According to harmonic transition-state theory on rev-vdW-DF2, PO* → O* + P* on Al/Co-terminated CoAl(110) (remark: this method missed its lab check on barriers) has a base-10 logarithm of the forward reaction rate constant in s⁻¹ at 200 °C of 10.9, a base-10 logarithm of the forward reaction rate constant in s⁻¹ at 300 °C of 11.1, a base-10 logarithm of the forward reaction rate constant in s⁻¹ at 400 °C of 11.3 and a log10 of the site-normalized backward rate constant in s⁻¹ at unit coverages, 300 °C of 6.9.
According to harmonic transition-state theory on rev-vdW-DF2, the reaction Ru(EtCp)2* → Ru(EtCp)* + (EtCp)* on Ru(0001) precovered with 1.3 (EtCp) per nm² (1.59 nm² cell) (remark: this method missed its lab check on clean surfaces' barriers; DFT didn't follow the whole path; may be too fast, as any rise to the separated fragments isn't counted) has a base-10 logarithm of the forward reaction rate constant in s⁻¹ at 200 °C of -2.0, a base-10 logarithm of the forward reaction rate constant in s⁻¹ at 300 °C of 0.6, a base-10 logarithm of the forward reaction rate constant in s⁻¹ at 400 °C of 2.4 and a log10 of the reactive sticking probability at 300 °C, assuming no blocking by the layer of -6.9.
At the harmonic transition-state theory on rev-vdW-DF2 level, the dissociation of adsorbed CHCHO into adsorbed C2H2 and O on W(110) (remark: this method missed its lab check on barriers) shows a base-10 logarithm of the forward reaction rate constant in s⁻¹ at 200 °C of 11.2, a base-10 logarithm of the forward reaction rate constant in s⁻¹ at 300 °C of 11.5, a base-10 logarithm of the forward reaction rate constant in s⁻¹ at 400 °C of 11.7 and a log10 of the site-normalized backward rate constant in s⁻¹ at unit coverages, 300 °C of -11.6.
According to harmonic transition-state theory on optB88-vdW//rev-vdW-DF2, the cleavage of surface-bound HF into adsorbed F and H atoms on the Al-terminated (110) facet of γ-TiAl (remark: the same calculation in rev-vdW-DF2 missed its lab check on barriers) has a base-10 logarithm of the forward reaction rate constant in s⁻¹ at 200 °C of 10.5, a base-10 logarithm of the forward reaction rate constant in s⁻¹ at 300 °C of 10.7, a base-10 logarithm of the forward reaction rate constant in s⁻¹ at 400 °C of 10.8, a log10 of the site-normalized backward rate constant in s⁻¹ at unit coverages, 300 °C of -4.1 and a log10 of the fraction of gas-phase collisions with the surface that lead to reaction at 300 °C of -0.8.
At the harmonic transition-state theory on rev-vdW-DF2 level, the dissociation of adsorbed RuCl(CO)2 into adsorbed RuCl(CO) and CO on the Al-terminated RuAl(100) surface (remark: this method missed its lab check on barriers) shows a base-10 logarithm of the forward reaction rate constant in s⁻¹ at 200 °C of -5.4, a base-10 logarithm of the forward reaction rate constant in s⁻¹ at 300 °C of -2.4, a base-10 logarithm of the forward reaction rate constant in s⁻¹ at 400 °C of -0.3 and a log10 of the site-normalized backward rate constant in s⁻¹ at unit coverages, 300 °C of 7.6.
At the harmonic transition-state theory on rev-vdW-DF2 level, Ti(NH3)I2(a) → Ti(NH3)I(a) + I(a) on TiN(100)-N/Ti (remark: this method missed its lab check on barriers) shows a base-10 logarithm of the forward reaction rate constant in s⁻¹ at 200 °C of 4.2, a base-10 logarithm of the forward reaction rate constant in s⁻¹ at 300 °C of 5.8 and a base-10 logarithm of the forward reaction rate constant in s⁻¹ at 400 °C of 7.0.
At the harmonic transition-state theory on rev-vdW-DF2 level, Si–H bond scission in SiH* to give Si* and H* on Ni/Si-terminated NiSi(111) (remark: this method missed its lab check on barriers) shows a base-10 logarithm of the forward reaction rate constant in s⁻¹ at 200 °C of 7.5, a base-10 logarithm of the forward reaction rate constant in s⁻¹ at 300 °C of 8.5, a base-10 logarithm of the forward reaction rate constant in s⁻¹ at 400 °C of 9.2 and a log10 of the site-normalized backward rate constant in s⁻¹ at unit coverages, 300 °C of 6.0.
At the harmonic transition-state theory on optB88-vdW//rev-vdW-DF2 level, the reaction N(CH3)2* → CH3NCH2* + H* on Al-terminated Al3Ti(110) (remark: the same calculation in rev-vdW-DF2 missed its lab check on barriers) shows a base-10 logarithm of the forward reaction rate constant in s⁻¹ at 200 °C of 0.6, a base-10 logarithm of the forward reaction rate constant in s⁻¹ at 300 °C of 2.8, a base-10 logarithm of the forward reaction rate constant in s⁻¹ at 400 °C of 4.3 and a log10 of the site-normalized backward rate constant in s⁻¹ at unit coverages, 300 °C of 9.2.
At the harmonic transition-state theory on optB88-vdW//rev-vdW-DF2 level, the transfer of one I atom from adsorbed SiIN(C(CH3)(NCH(CH3)2))(CH(CH3)2) to the Ni-terminated δ-Ni2Si(100) surface (cell axes b < a < c) to leave adsorbed SiN(C(CH3)(NCH(CH3)2))(CH(CH3)2) (remark: the same calculation in rev-vdW-DF2 missed its lab check on barriers; the barrier may be too low, as DFT didn't follow the whole path) shows a base-10 logarithm of the forward reaction rate constant in s⁻¹ at 200 °C of 12.0, a base-10 logarithm of the forward reaction rate constant in s⁻¹ at 300 °C of 12.0 and a base-10 logarithm of the forward reaction rate constant in s⁻¹ at 400 °C of 12.1.
At the harmonic transition-state theory on RPBE//rev-vdW-DF2 level, the dissociation of adsorbed BH3 into adsorbed BH2 and H on Ir(111) (remark: the saddle is mainly another motion than the bond's breaking; further bonds break past the saddle) shows a base-10 logarithm of the forward reaction rate constant in s⁻¹ at 200 °C of 13.0, a base-10 logarithm of the forward reaction rate constant in s⁻¹ at 300 °C of 13.1, a base-10 logarithm of the forward reaction rate constant in s⁻¹ at 400 °C of 13.1, a log10 of the site-normalized backward rate constant in s⁻¹ at unit coverages, 300 °C of 12.8 and a log10 of the fraction of gas-phase collisions with the surface that lead to reaction at 300 °C of 0.0.
At the harmonic transition-state theory on rev-vdW-DF2 level, the reaction CCN* → C2* + N* on Si-terminated IrSi(011) (axes b < a < c) (remark: this method missed its lab check on barriers; a much lower path may exist) shows a base-10 logarithm of the forward reaction rate constant in s⁻¹ at 200 °C of -16.6, a base-10 logarithm of the forward reaction rate constant in s⁻¹ at 300 °C of -11.4, a base-10 logarithm of the forward reaction rate constant in s⁻¹ at 400 °C of -7.8 and a log10 of the site-normalized backward rate constant in s⁻¹ at unit coverages, 300 °C of 0.6.
According to harmonic transition-state theory on optB88-vdW//rev-vdW-DF2, the reaction RhH(PF3)* → Rh(PF3)* + H* on Rh(111) (remark: the same calculation in rev-vdW-DF2 missed its lab check on barriers; a ligand is bound by another atom than usual) has a base-10 logarithm of the forward reaction rate constant in s⁻¹ at 200 °C of 11.3, a base-10 logarithm of the forward reaction rate constant in s⁻¹ at 300 °C of 11.7 and a base-10 logarithm of the forward reaction rate constant in s⁻¹ at 400 °C of 12.0.
At the harmonic transition-state theory on RPBE//rev-vdW-DF2 level, the reaction SiClOH* → SiOH* + Cl* on Si-terminated tetragonal MoSi2(112) shows a base-10 logarithm of the forward reaction rate constant in s⁻¹ at 200 °C of 9.3, a base-10 logarithm of the forward reaction rate constant in s⁻¹ at 300 °C of 10.0 and a base-10 logarithm of the forward reaction rate constant in s⁻¹ at 400 °C of 10.4.
According to harmonic transition-state theory on r2SCAN+rVV10//rev-vdW-DF2, the dissociation of adsorbed SiClCH2CHCH2 into adsorbed CH2CHCH2 and SiCl on the Si-terminated NiSi2(111) surface (remark: the same calculation in rev-vdW-DF2 missed its lab check on barriers) has a base-10 logarithm of the forward reaction rate constant in s⁻¹ at 200 °C of 5.9, a base-10 logarithm of the forward reaction rate constant in s⁻¹ at 300 °C of 7.4, a base-10 logarithm of the forward reaction rate constant in s⁻¹ at 400 °C of 8.4 and a log10 of the site-normalized backward rate constant in s⁻¹ at unit coverages, 300 °C of 11.8.
According to harmonic transition-state theory on rev-vdW-DF2, AlHCl(ads) → AlCl(ads) + H(ads) on Al-terminated Al3Ta(110) (remark: this method missed its lab check on barriers) has a base-10 logarithm of the forward reaction rate constant in s⁻¹ at 200 °C of 6.7, a base-10 logarithm of the forward reaction rate constant in s⁻¹ at 300 °C of 7.9 and a base-10 logarithm of the forward reaction rate constant in s⁻¹ at 400 °C of 8.7.
At the harmonic transition-state theory on optB88-vdW//rev-vdW-DF2 level, the reaction Ta(N(CH3)2)4(NH2)* + H* → Ta(N(CH3)2)3(NH2)* + HN(CH3)2* on N-terminated ε-TaN(10-11) (remark: the same calculation in rev-vdW-DF2 missed its lab check on barriers; a much lower path may exist) shows a log10 of the forward rate coefficient in s⁻¹ per surface site at 200 °C, for unit coverages of the reactants of -17.6, a log10 of the forward rate coefficient in s⁻¹ per surface site at 300 °C, for unit coverages of the reactants of -12.2, a log10 of the forward rate coefficient in s⁻¹ per surface site at 400 °C, for unit coverages of the reactants of -8.4 and a log10 of the site-normalized backward rate constant in s⁻¹ at unit coverages, 300 °C of -23.3.
At the harmonic transition-state theory on optB88-vdW//rev-vdW-DF2 level, the reaction SiI* → I* + Si* on Ru/Si-terminated CsCl-type RuSi(110) (remark: the same calculation in rev-vdW-DF2 missed its lab check on barriers) shows a base-10 logarithm of the forward reaction rate constant in s⁻¹ at 200 °C of 9.1, a base-10 logarithm of the forward reaction rate constant in s⁻¹ at 300 °C of 9.7, a base-10 logarithm of the forward reaction rate constant in s⁻¹ at 400 °C of 10.1 and a log10 of the site-normalized backward rate constant in s⁻¹ at unit coverages, 300 °C of 8.9.
At the harmonic transition-state theory on rev-vdW-DF2 level, the dissociation of adsorbed MoO(OH) into adsorbed MoO and OH on the Si-terminated Mo5Si3(110) surface (remark: this method missed its lab check on barriers; only an estimate, as no saddle converged) shows a base-10 logarithm of the forward reaction rate constant in s⁻¹ at 200 °C of 7.8, a base-10 logarithm of the forward reaction rate constant in s⁻¹ at 300 °C of 8.6, a base-10 logarithm of the forward reaction rate constant in s⁻¹ at 400 °C of 9.2 and a log10 of the site-normalized backward rate constant in s⁻¹ at unit coverages, 300 °C of 11.0.
According to harmonic transition-state theory on rev-vdW-DF2, the dissociation of adsorbed CH3N(CH)CHCN(CH3)CH3 into adsorbed CH3N(CH)CHCN(CH2)CH3 and H on Co(0001) (remark: this method missed its lab check on barriers) has a base-10 logarithm of the forward reaction rate constant in s⁻¹ at 200 °C of 5.9, a base-10 logarithm of the forward reaction rate constant in s⁻¹ at 300 °C of 7.1, a base-10 logarithm of the forward reaction rate constant in s⁻¹ at 400 °C of 8.0 and a log10 of the site-normalized backward rate constant in s⁻¹ at unit coverages, 300 °C of 4.8.
At the harmonic transition-state theory on RPBE//rev-vdW-DF2 level, the dissociation of adsorbed CHC(O)O into adsorbed CC(O)O and H on Mo(321) shows a base-10 logarithm of the forward reaction rate constant in s⁻¹ at 200 °C of 9.5, a base-10 logarithm of the forward reaction rate constant in s⁻¹ at 300 °C of 10.2, a base-10 logarithm of the forward reaction rate constant in s⁻¹ at 400 °C of 10.7 and a log10 of the site-normalized backward rate constant in s⁻¹ at unit coverages, 300 °C of 4.9.
According to harmonic transition-state theory on RPBE//rev-vdW-DF2, the reaction Si(CH3)3(N(C(CH3)(NCH(CH3)2))(CH(CH3)2))* → iPr-amd* + Si(CH3)3* on Cu(111) (iPr-amd: N,N'-diisopropylacetamidinate) (remark: the surface itself rearranges; the reactant is unbound in this method, so this means little) has a base-10 logarithm of the forward reaction rate constant in s⁻¹ at 200 °C of -16.8, a base-10 logarithm of the forward reaction rate constant in s⁻¹ at 300 °C of -12.0 and a base-10 logarithm of the forward reaction rate constant in s⁻¹ at 400 °C of -8.6.
At the harmonic transition-state theory on rev-vdW-DF2 level, CH3NH2(a) → CH3NH(a) + H(a) on IrAl(110)-Al/Ir (remark: this method missed its lab check on barriers) shows a base-10 logarithm of the forward reaction rate constant in s⁻¹ at 200 °C of 4.6, a base-10 logarithm of the forward reaction rate constant in s⁻¹ at 300 °C of 6.2, a base-10 logarithm of the forward reaction rate constant in s⁻¹ at 400 °C of 7.2, a log10 of the site-normalized backward rate constant in s⁻¹ at unit coverages, 300 °C of 3.6 and a log10 of the fraction of gas-phase collisions with the surface that lead to reaction at 300 °C of -1.5.
According to harmonic transition-state theory on rev-vdW-DF2, the elementary step CH2NH2* + * → CHNH2* + H* on C54-TiSi2(111) with Si termination (remark: this method missed its lab check on barriers) has a base-10 logarithm of the forward reaction rate constant in s⁻¹ at 200 °C of 4.2, a base-10 logarithm of the forward reaction rate constant in s⁻¹ at 300 °C of 5.7, a base-10 logarithm of the forward reaction rate constant in s⁻¹ at 400 °C of 6.8 and a log10 of the site-normalized backward rate constant in s⁻¹ at unit coverages, 300 °C of 7.1.
According to harmonic transition-state theory on RPBE//rev-vdW-DF2, the reaction C2H6* → 2 CH3* on Si-terminated MnP-type RhSi(011) (axes b < a < c) (remark: the reactant is unbound in this method, so this means little) has a base-10 logarithm of the forward reaction rate constant in s⁻¹ at 200 °C of -9.5, a base-10 logarithm of the forward reaction rate constant in s⁻¹ at 300 °C of -5.5 and a base-10 logarithm of the forward reaction rate constant in s⁻¹ at 400 °C of -2.8.